First-principles data

Task: estimate the r²SCAN result for the (100) surface of tetragonal Fe5Ge2B in #140.
Answer: O adsorption energy (r2SCAN) -0.49 eV